formula & case & functional & remark & result \\
\hline
NaCl-type AlN with 12.5% Ga and 12.5% Lu substitution on the cation sublattice & no applied stress, one SQS realization with cell contents Al$_{36}$Ga$_{6}$Lu$_{6}$N$_{48}$ & DFT (LDA) & the same calculation in r2SCAN+rVV10 missed its lab check & E − E$_{wz}$ 269.6 meV per formula unit \\
MoCl$_{4}$* → MoCl$_{3}$* + Cl* on Mo(110) precovered with 10.7 CO/nm² & lateral cell area: 1.12 nm² & r²SCAN+rVV10//rev-vdW-DF2 & the same calculation in rev-vdW-DF2 missed its lab check on clean surfaces' barriers; the saddle has no imaginary mode on a rigid slab; it binds differently on the clean surface; the top lies below the separated reactants or products & change in transition-state energy from the clean surface, with both energies relative to the gas 4.34 eV \\
AlN(10-10), with one F on each top Al and one H on each top N & Cl atom (in BCl2; bonded to B; one of 2 alike) of reacted BCl3 (split into BCl2F (with F from the slab, with no bond to the surface) and Cl (on Al)), surface concentration Γ = 1.08 nm⁻² & r²SCAN+rVV10 & other products may be lower & d(Cl–B) 1.73 Å; Δz above the uppermost heavy atom of the adsorbate-free surface 3.0 Å \\
4H-SiC & Te incorporated on the C sublattice, 4H, C(k) site, neutral charge state & HSE06 (partly with r²SCAN force constants) + T-matrix & not checked against measurements; from a small supercell, whose images affect the defect strongly & lowest resonant phonon-scattering frequency, sharp or broad, from the scattering phase shifts 3.9 THz \\
the reaction SiH2Cl2* → SiHCl2* + H* on Si-terminated MnP-type RhSi(011) (axes b < a < c) precovered with 4.4 CH2CHCH2 per nm² & 1.58 nm² cell & rev-vdW-DF2 & not checked against measurements; the layer rearranges into a higher form than its reference, and a lower one may exist & energy of reaction with all species adsorbed separately -0.45 eV \\
La-doped HfO2/SiO2 on Si(001) & Si dangling bond (backed by two Si and one O) with added OH (charge 0; 0.7 Å into the amorphous SiO2 from the Si/SiO2 interface at the channel's lower face; nearest its centre are O at 0.5 Å, H at 1.0 Å and Si at 1.3 Å) in a stack & PBEsol on HSE06 geometries & atoms' shifts narrowly missed their lab check; one small model of the interface & defect-induced O 1s BE shift without final-state effects (mean of 2 atoms 4.5 Å from the defect center) 0.01 eV; defect-induced Si 2p BE shift in the initial-state approximation (one atom, 4.6 Å from the defect center) -0.03 eV; defect-induced Si 2p BE shift in the initial-state approximation (one atom, 4.7 Å from the defect center) 0.04 eV; defect-induced Si 2p BE shift in the initial-state approximation (one atom, 4.8 Å from the defect center) -0.01 eV; defect-induced Si 2p BE shift in the initial-state approximation (one atom, 4.9 Å from the defect center) -0.02 eV \\
reaction Cu(hfac)(cod)(g) + 1/2 [AlI3]2(g) + 10 H2(g) → CuAl(s) + cod(g) + CH3CCH(g) + C2H4(g) + 2 H2O(g) + 6 HF(g) + 3 HI(g) & cod: 1,5-cyclooctadiene, hfac: hexafluoroacetylacetonate & optB88-vdW//rev-vdW-DF2 & this method missed its lab check, putting depositions too far uphill & reaction energy (electronic) 0.67 eV; reaction free energy at 200 °C with each gas at 1 bar -1.31 eV; reaction free energy at 300 °C with each gas at 1 bar -1.93 eV; reaction free energy at 400 °C with each gas at 1 bar -2.51 eV \\
initially clean buckled-dimer Si(100)-p(2×2) with 10.2 Cl atoms added per nm² & one impact of a neutral 25 eV Xe atom, straight down the normal, aimed 1.55 Å off the Cl atom sitting 0.7 Å below the top and 1.81 Å off the Cl atom sitting 1.9 Å below the top, slab at 0 K & DFT (r2SCAN) & not checked against measurements; one trajectory, not a mean & lasting change in total energy on going from the undisturbed target and free incident particle to the relaxed target plus any departed particles at rest 3.05 eV \\
reaction Ni(EtCp)2* + H* → Ni(EtCp)* + EtCpH* on Ni(111) & EtCpH: 1-ethylcyclopentadiene & harmonic transition-state theory on r²SCAN+rVV10//rev-vdW-DF2 & the same calculation in rev-vdW-DF2 missed its lab check on barriers; the path may rise further; only an estimate, as no saddle converged & 200 °C forward rate constant per site at unit coverages, log10(k/s⁻¹) 10.2; 300 °C forward rate constant per site at unit coverages, log10(k/s⁻¹) 10.7; 400 °C forward rate constant per site at unit coverages, log10(k/s⁻¹) 11.0; log10 of the backward rate constant in site⁻¹ s⁻¹ at 300 °C and unit coverages 2.4 \\
beta-Si$_{3}$N$_{4}$ & Si–Ge complex (Si$_\text{N}$–Ge$_\text{Si}$), charge +2, spin 1/2, on the N site with 3 Si at a mean 1.74 Å, about Cs symmetry, nucleus: N with 3 Si at 1.72 to 1.79 Å, 2.5 Å from the atom with the most spin, mean of 2 alike & hybrid DFT (HSE06) & - & a$_{iso}$(¹⁴N) 10.1 MHz; nitrogen-14 anisotropic hyperfine parameter (A∥ − a)/2 1.84 MHz; e²Qq/h (¹⁴N) -1.28 MHz; electric field gradient asymmetry parameter 0.54; atomic spin population (Voronoi partitioning) 0.038 electrons; site-projected net spin of s character (PAW sphere) 0.004 electrons \\
uncovered (111) face of Y$_{2}$O$_{3}$ in its bixbyite form & surface O atom (bonded to H and 3 Y; 0.2 Å above the adsorbate-free surface's top heavy atom) beside reacted HCOOH (split into CHO2 (on Y) and H (on O)), surface concentration Γ = 0.52 nm⁻² & r²SCAN+rVV10 & other products may be lower & d(O–H) 0.96 Å; d$_{min}$(O–Y) 2.41 Å; maximum bond distance r$_{max}$(O–Y) 2.43 Å \\
dissociation of adsorbed Pt(CH$_{3}$)$_{2}$(CO)$_{2}$ into adsorbed Pt(CH$_{2}$)(CH$_{3}$)(CO)$_{2}$ and adsorbed H on the Si-terminated (011) surface of PtSi (b < a < c setting) precovered with 5.7 Cl per nm² & lateral cell area: 1.58 nm² & harmonic transition-state theory on RPBE//rev-vdW-DF2 & the surface itself rearranges; may be too fast, as any rise to the separated fragments isn't counted; the reactant is unbound in this method, so this means little & log10 k$_{fwd}$ (s⁻¹) at 200 °C -14.3; log10 k$_{fwd}$ (s⁻¹) at 300 °C -9.8; log10 k$_{fwd}$ (s⁻¹) at 400 °C -6.7 \\
monoclinic HfO$_{2}$ & Zr–Ta complex (Zr$_\text{Hf}$–Ta$_\text{Hf}$), charge 0, spin 1/2, about C1 symmetry, nucleus: Ta with 7 O at 2.01 to 2.23 Å, part of the defect and with the most spin & hybrid DFT (HSE06) & transition-metal guests' couplings missed their lab check; much of the isotropic part may be the PAW potential's error; the PAW potential made test molecules' isotropic parts too large; the orbital term is left out, and may be large; the isotropic part lacks core polarization; in a test radical the isotropic part was over 25% off the all-electron value & ¹⁸¹Ta isotropic hyperfine constant a -460 MHz \\
Si4O5N2 on Si(001) & O atom (bonded to 2 Si at 1.60 to 1.61 Å with an angle of 153°; 3.2 Å from the defect's centre; 2.8 Å into the amorphous Si4O5N2 from the interface) at a Si dangling bond (backed by three Si, a model of the Pb1 centre) with added F (charge 0; 0.4 Å into the Si from the interface) in a stack & PBEsol ΔSCF on HSE06 geometries & atoms' shifts narrowly missed their lab check; one small model of the interface & ΔBE (O 1s, same atom, with defect minus without) -0.08 eV; O 1s initial-state shift referenced to the same atom without the defect -0.18 eV; final-state term of ΔE$_{B}$(O 1s) relative to the same atom in the defect-free model 0.10 eV \\
amorphous In-Zn oxide (In:Zn = 2:1) & O atom (bonded to 2 In and 1 Zn; to 3 In and 1 Zn without the defect; 2.88 Å from the defect) at an O vacancy holding one H (charge +1; as H on metal; the missing O was bonded to 3 In; nearest metals In at 1.7 Å, In at 2.0 Å, In at 3.3 Å, Zn at 3.5 Å and In at 3.6 Å) & LAK on r²SCAN geometries & such values missed their lab check; a learned potential made the glass; includes a lasting rearrangement of the glass & electric quadrupole coupling constant C_Q of the O-17 nucleus 2.65 MHz \\
GaN(0001), with H on three in four of the top Ga atoms & recoil ejection of N from the surface, N atom 2.31 Å below the topmost atom, with 4 N-Ga bonds to the surface, 11.93 eV recoil along the outward surface normal, 1.05 nm² cell, 0 K, single trajectory & r²SCAN molecular dynamics & - & vertical rise Δz of N at 4.29 fs 0.54 Å; vertical rise Δz of N at 8.95 fs 1.07 Å; vertical rise Δz of N at 13.29 fs 1.51 Å; vertical rise Δz of N at 20.12 fs 2.07 Å; vertical rise Δz of N at 27.63 fs 2.55 Å; vertical rise Δz of N at 37.94 fs 3.03 Å \\